DLPNO-CCSD(T)/CBS//B3LYP-D4 plus ωB97M-V/SMD solvation predicts that the aq. reaction forming InF(OH)2(H2O) plus Sn(OH)4 from HF plus Sn(OH)3(OIn(OH)2(H2O)) (in pure water, 1 M undissociated molecules, continuum solvation only) (remark: checked against only a few measurements; the continuum hydrates HF too weakly) has a free-energy change ΔG from reactants to products at 25 °C of -36.9 kJ/mol.
r2SCAN with HSE06 band edges predicts that a Si-on-Zn substitution in indium gallium zinc oxide in R3m (growth conditions chosen to minimise the dopant's formation energy, chemical potentials of -3.15 eV (Si) and -0.21 eV (Zn) referenced to the elements) (remark: not checked against measurements) has an E_form at the VBM (q = +2) of -5.21 eV and a defect formation energy at mid-gap of -2.18 eV.
RPBE//rev-vdW-DF2 predicts that Al–Cl bond cleavage (Al(CH3CH(CH2)CH3)2Cl* → Al(CH3CH(CH2)CH3)2* + Cl*) on the Al termination of γ-TiAl(110) has a forward barrier E_a,fwd, referenced to the adsorbed reactant of 0.15 eV and a transition-state energy referenced to the vapor-phase reactant of 0.05 eV.
RPBE//rev-vdW-DF2 gives Al(CH3)Cp adsorbed on Al/Ni-terminated NiAl(110) (remark: the same calculation in rev-vdW-DF2 missed its lab check) a formation energy, ΔE_form, using solid Al, CH4 gas and H2 gas as references of 6.95 eV.
PW6B95-D3(BJ)//ωB97X-D3(BJ) predicts that the metathesis reaction WOCl4 + Al(CH3)3 → WO(CH3)Cl3 + Al(CH3)2Cl in the gas phase (remark: not checked against measurements) has an enthalpy change of the reaction at 298 K of -68.3 kJ/mol.
r2SCAN + defect scattering theory predicts that a La vacancy in Al2La in Fd-3m (remark: not checked against measurements) has a Δρ_0/c in the dilute limit of 31.9 μΩ cm per at.%.
r2SCAN-D4//ωB97X-D3(BJ) gives the gas-phase dissociative ionization e⁻ + GeCl4(NMe3) → GeCl3(NMe3)⁺ + Cl + 2 e⁻ (remark: not checked against measurements) a thermodynamic energy threshold E_thr at 0 K of 9.18 eV.
transition-state theory on HSE06-D3(BJ)//r2SCAN+rVV10 predicts that the reaction PH2(tBu) → C4H10P* + H* (by P-H scission, with the H going to the surface's O, opening one of the surface's Si-O bonds; PH2(tBu) = (tert-butyl)phosphine) on dried a-SiO2 with strained, exposed Si sites and 1.4 free OH/nm² (in-plane cell area 1.45 nm², pressure of the gas 10 Pa) (remark: r2SCAN+rVV10 missed its lab check on sticking probabilities; one patch of a glass that a learned potential made; the product can fall back, so it assumes a further step that takes 1 s; the slab has a lower form) has a log10 of the net turnover frequency in s⁻¹ at 150 °C, neglecting competing reactions of 1.6, a log10 of the net turnover frequency in s⁻¹ at 250 °C, neglecting competing reactions of 0.3, a log10 of the net turnover frequency in s⁻¹ at 350 °C, neglecting competing reactions of -1.8 and a log10 of the net turnover frequency in s⁻¹ at 450 °C, neglecting competing reactions of -3.3.
r2SCAN+rVV10 gives the 180° domain wall on (11-20) in wurtzite CdS (the armchair inversion boundary, at -3% biaxial strain across the polar axis) (remark: not checked against measurements) a wall energy of 174.2 mJ/m², a barrier to domain-wall propagation by one step, whole wall moving together of 130.9 mJ/m², a depinning field for rigid motion of the whole domain wall at 0 K of 22 MV/cm and a polarization change across the domain wall of 119.0 μC/cm2.
r2SCAN predicts that a free-standing (0001) slab, 0.72 nm thick, of tantalum nitride in P-6m2 (ordered array of 6.7 nitrogen adatoms per nm² on the upper face of 5 atomic layers ending in tantalum on both sides) (remark: this method missed its lab check on elements' work functions) has a mean work function φ (upper and lower surfaces) of 5.37 eV.
ωB97M-V//r2SCAN+rVV10 gives the reaction ZnCl2* → Zn vacancy + ZnCl2(g) at a top Zn atom (originally bonded to 5 F) on ZnF2(110) surface (1.65 nm² supercell) (remark: not checked against measurements; a state may be metastable) an E_des(etch product) of 3.06 eV.
HSE06 gives a Si DB (back bonds: 2 Si, 1 O) + Cl near the HfO2/Si(001) interface (0.5 Å below the upper HfO2/Si(001) interface (interface 1), in the Si) (remark: one site in one model; the passivant also bonds to other atoms) a total spin moment in charge state 0 of 0.00 μB, a d(Cl–Si), shortest bond of the Cl atom, q = 0 of 2.079 angstrom and an intrinsic atomic orbital (IAO) partial charge of Cl in charge state 0 of -0.26 e.
r2SCAN+rVV10//rev-vdW-DF2 predicts that the SiH3SiH2SiH2* → SiH3SiH2* + SiH2* step on Si-terminated RhSi(011), MnP prototype, with b < a < c (remark: not checked against measurements; an adsorbate has partly split) has a reaction energy relative to isolated adsorbed species, without coadsorbate interactions of -0.70 eV.
LDA gives an α-In2Se3-structured Ga2S3 single layer (+2% equibiaxial strain, uniform 180° polarization switching, no cell relaxation) (remark: not checked against measurements) a switching barrier of 107.80 meV per 5-atom cell.
r2SCAN ΔSCF predicts that an O atom (neighbours Ga at 1.91 Å (which has 4 O), Zn at 2.03 Å (4 O), In at 2.11 Å (4 O), In at 2.22 Å (5 O); 2.43 Å from the defect) at an O vacancy (charge +2; the missing O was bonded to 2 In, 1 Ga and 1 Zn; nearest metals In at 2.0 Å, Zn at 2.3 Å, Ga at 2.3 Å, In at 2.7 Å and In at 3.4 Å) in amorphous In-Ga-Zn-O (In:Ga:Zn = 4:2:3) (remark: not checked against measurements; a learned potential made the glass; the structure isn't a minimum in HSE06; without the cell's charged background, about 0.2 eV higher per unit of positive charge) has an O 1s core-level shift (CLS) from the mean O binding energy in the pristine film of 0.76 eV.
rev-vdW-DF2 predicts that CH4 on the (10-15) surface of ruthenium (remark: this method missed its lab check) has an adsorption energy (negative values indicate binding) of -0.30 eV.
HSE06 predicts that V_O near the m-HfO2(001)/a-SiO2 interface (0.2 Å into the monoclinic HfO2 from interface 1, at a site bonded to 2 Hf + 1 Si) (remark: one site in one model; one charge is only metastable; the defect moves or rebonds away from this site; this method missed its lab check; includes rebonding) has an optical charge-transition level (+1 → +2) above E_V of m-HfO2 of 0.34 eV and a ΔQ (+2/+1) of 26.1 amu^½ Å.
B3LYP-D4/C-PCM gives the second intermediate in the aqueous cleavage of the Si-Si bond of SiH(SiH3)2-SiH3 (a cluster model of silicon) by OH⁻ with N(CH3)4⁺ (3 further explicit waters, etchant at 1 mol/L, its parts already together, associative path; at this point: with the bond broken and a new group on the center) a silicon–silicon separation along the bond to the leaving group of 4.103 angstrom, a length of the new Si-O bond of 1.670 angstrom and an angle between the newly bound group and the leaving group at the reaction center of 46 degrees.
PBE0-D3(BJ)//ωB97X-D3(BJ) predicts that the gas-phase dissociative ionization e⁻ + SiMe3(NHSiMe3) → SiMe3 + NHSiMe3⁺ (rearranged) + 2 e⁻ (remark: not checked against measurements) has a thermodynamic energy threshold E_thr at 0 K of 10.38 eV.
HSE06 on r2SCAN geometries gives an O atom (neighbours Ga at 1.86 Å (which has 3 O), Ga at 1.90 Å (5 O), Ga at 1.90 Å (4 O); 2.12 Å from the defect) at an O vacancy (charge +1; the missing O was bonded to 3 Ga; nearest metals Ga at 1.6 Å, Ga at 1.8 Å, Ga at 2.4 Å, Ga at 3.6 Å and Ga at 3.7 Å) in amorphous In-Ga-Zn-O (In:Ga:Zn = 1:4:1) (remark: a learned potential made the glass; this form is never the stable one in HSE06) a s-orbital spin population in the atom's PAW sphere of 0.008 electrons and an α minus β p-electron population in the atom's PAW sphere of 0.052 electrons.
r2SCAN+rVV10 gives a Pca2_1 ZrO2 (010) slab in vacuum (6 cation layers) (c-axis polarization, substitution of 2 F for one O on both sides of the slab (2 per side, cell area 27 Å²)) (remark: the same calculation in HSE06 missed its lab check; it may have no barrier to the lower form; only metastable; the k-mesh can miss a band edge) a depth of the bulk valence band maximum below the higher of the two surface vacuum levels of 9.74 eV and an IP (bulk VBM, lower-vacuum-level side) of 7.93 eV.
PBEsol + Boltzmann transport predicts that ScGe2 in Cmcm (remark: the same calculation in r2SCAN missed its lab check) has an a-axis phonon-limited resistivity at 673 K of 40.6 micro-ohm cm, a ρ_b(673 K), phonon-limited of 54.8 micro-ohm cm, an electrical resistivity due to phonon scattering at 673 K, current along c of 27.7 micro-ohm cm and a directionally averaged electron-phonon resistivity at 673 K of 38.0 micro-ohm cm.
transition-state theory on rev-vdW-DF2//r2SCAN+rVV10 predicts that the reaction Ru(tmm)(CO)3 → Ru(tmm)(CO)2* + CO* (Ru(tmm)(CO)3 = tricarbonyl(trimethylenemethane)ruthenium) at a full inhibitor layer of 3-hexyne (bound by hexyne → C6H9* + ½ H2; 3.3 per nm²) on bare Mo(110) slab (in-plane cell area 1.54 nm², pressure of the gas 10 Pa) (remark: not checked against measurements; from a constrained structure, not a true saddle; with estimated vibrations) has a log10 of the net turnover frequency in s⁻¹ at 150 °C, neglecting competing reactions of -20.4, a log10 of the net turnover frequency in s⁻¹ at 250 °C, neglecting competing reactions of -17.1 and a log10 of the net turnover frequency in s⁻¹ at 350 °C, neglecting competing reactions of -14.8.
HSE06 gives a Cu-on-Mg substitution in magnesium oxide (charge-state-specific ground-state geometry) (remark: the supercell may bias an open shell's anisotropy; not checked against measurements) a lower bound over defect orientations of the formation energy change per unit tensile biaxial strain in the (001) plane, defect charge 0 of -51 meV/%, a (dE_f/dε_∥)_max over orientations, (001) biaxial strain, tension positive, q = 0 of 45 meV/%, a minimum ∂E_form/∂ε over orientations, uniaxial tension along [110] with lateral relaxation, charge state 0 of -24 meV/% and a strain derivative of the defect formation energy for uniaxial stress along [110] (tensile strain positive), charge state 0, maximum over defect orientations of 21 meV/%.